Calculated properties

MnSb2O6 [P-31m] by r2SCAN+rVV10 => crystal density 6.07 g/cm³, E_hull (compound itself excluded from the hull) 45 meV/atom, atomisation energy per atom 4.62 eV/atom
YNi3Al2 [P6/mmm] by DFT (PBE) => bulk modulus K 125 GPa
rhombohedral NdOF by DFT (PBE) => bulk modulus K 118 GPa
KMn2F7 [#15] by DFT (PBE) => formation energy -2.56 eV/atom
BePt(CN)2 [#160], compare: mixture by PBE against the same mixture => PBE energy relative to the mixture of competing phases 337 meV/atom
Na2Mn3F12 [R3] by r2SCAN+U => formation energy -2.75 eV/atom
EuCl2·2H2O [#15] by r2SCAN+D3 => crystal density 3.68 g/cm³, E_hull (compound itself excluded from the hull) -24 meV/atom
TmPd6Cu [#225] by r2SCAN meta-GGA => atomic volume 15.5 Å³ per atom
Sr2AcOsO6 [#14] by r2SCAN meta-GGA => total magnetic moment per atom 0.00 μB per atom
KMnSi2O6 [#15] by r2SCAN+U => total magnetic moment per atom 0.40 μB per atom
Ca9Ge [#162] by r2SCAN meta-GGA => total magnetic moment per atom 0.21 μB per atom
In2Pa(PF6)F6 [#148] by r2SCAN meta-GGA => crystal density 4.56 g/cm³, atomisation energy per atom 4.61 eV/atom
CuV2O6 [#98] by r2SCAN meta-GGA => formation energy -2.04 eV/atom
SbOF [#20] by DFT (PBE) => total magnetic moment per atom 0.00 μB per atom
Co2(PO4)(OH) [Cc] by r2SCAN+U => highest magnetic moment on any atom 2.61 μ_B, saturation magnetisation μ_0M_s 0.00 T, lowest energy among non-FM spin configurations, referenced to FM -13 meV per magnetic atom
AlAsO4 [P2/c] by DFT (PBE) => modulus of rigidity (G) 134.2 GPa, E 333 GPa
Hg(CN)2 [#122] by r2SCAN+D4 => crystal density 4.15 g/cm³, E_hull (compound itself excluded from the hull) 571 meV/atom [measured: density = 4 g/cm³ (tetragonal, 298 K)]
NaAgO2 [#12] by r2SCAN meta-GGA => total magnetic moment per atom 0.00 μB per atom
Gd2YH4 [#139] by r2SCAN meta-GGA => crystal density 6.31 g/cm³, E_hull (compound itself excluded from the hull) 42 meV/atom, atomisation energy per atom 3.69 eV/atom, N(E_F) 0.32 per eV per atom
RuIrCu2Zn4 [P4/mmm] by r2SCAN meta-GGA => formation energy -0.12 eV/atom
Ca2PtAu [Fm-3m] by r2SCAN meta-GGA => atomic volume 22.1 Å³ per atom
CdGeSeBr2 [#36] by r2SCAN+rVV10 => crystal density 5.13 g/cm³, atomisation energy per atom 2.87 eV/atom
Rh3Zn5 [#62] by r2SCAN+rVV10 => bulk modulus K 177 GPa
ordered Hg0.5Cd0.5Se [#115] by r2SCAN+rVV10 => formation energy -0.47 eV/atom